First-principles data

PET-OMat-S (machine-learned potential) run on InGa3BBi5 (space group R3m) finished: elastic stiffness c44 = 15.58 GPa, Poisson's ratio (Voigt–Reuss–Hill average) = 0.306, aggregate compressional wave velocity VP = 2.878 km/s, transverse wave speed cT in a polycrystalline solid = 1.521 km/s, elastic-constant Debye temperature TD = 158.7 K
HSE06 run on RuNiZnGa (space group F-43m) finished: elastic stiffness c44 = 111.8 GPa, Poisson's ratio (Voigt–Reuss–Hill average) = 0.298, aggregate compressional wave velocity VP = 5.668 km/s, transverse wave speed cT in a polycrystalline solid = 3.040 km/s, elastic-constant Debye temperature TD = 433.7 K